TlAgBi$_{2}$SnS$_{5}$ in #160 / r²SCAN+rVV10 / total magnetic moment per atom 0.0 Bohr magnetons per atom
SrAlSn in #44 / r2SCAN / total magnetic moment per atom 0.0 Bohr magnetons per atom
CdSn$_{3}$GeTe$_{3}$Se$_{2}$ in #156 / r²SCANh / total magnetic moment per atom 0.0 Bohr magnetons per atom
LaYScAlO$_{6}$ in #4 / HSE06 / total magnetic moment per atom 0.0 Bohr magnetons per atom
Ta$_{6}$O in #70 / r2SCAN / total magnetic moment per atom 0.0 Bohr magnetons per atom
AgFe$_{2}$Se$_{3}$ in #62 / r2SCAN / total magnetic moment per atom 0.0 Bohr magnetons per atom
Li$_{3}$CaLaAu$_{2}$Te$_{2}$ in #129 / r2SCAN / total magnetic moment per atom 0.0 Bohr magnetons per atom
Yb2FeH6 in Fm-3m / r2SCAN / total magnetic moment per atom 0.0 Bohr magnetons per atom
Ba$_{3}$Ti$_{3}$O$_{6}$(BO$_{3}$)$_{2}$ in #189 / r2SCAN / total magnetic moment per atom 0.0 Bohr magnetons per atom
ZrNb2 in P-3m1 / r2SCAN / total magnetic moment per atom 0.0 Bohr magnetons per atom
Be$_{2}$Ge$_{5}$N$_{8}$ in #12 / r2SCAN / total magnetic moment per atom 0.0 Bohr magnetons per atom
Ba$_{2}$Sr$_{2}$Bi$_{3}$SnO$_{12}$ in #148 / r²SCAN+rVV10 / total magnetic moment per atom 0.0 Bohr magnetons per atom
EuPdIn2 in Cmcm / r2SCAN / total magnetic moment per atom 1.8 Bohr magnetons per atom
YCuSi$_{2}$ in #63 / r²SCAN+rVV10 / total magnetic moment per atom 0.0 Bohr magnetons per atom
YCuS$_{2}$ in #156 / r2SCAN / total magnetic moment per atom 0.0 Bohr magnetons per atom
tetrafluoroethylene in #14 / rev-vdW-DF2 / total magnetic moment per atom 0.0 Bohr magnetons per atom